First-principles data

Compound & Space group & Functional & Result \\
\hline
tetragonal Sm2Au9Al14 & #139 & r²SCAN & E_f -0.61 eV atom⁻¹ \\
monoclinic CaMn2N3 & #13 & r²SCAN & site magnetic moment (max.) 2.54 μ_B; magnetization 0.00 T; energy advantage of parallel spin alignment over the best alternative arrangement -318 meV per magnetic atom \\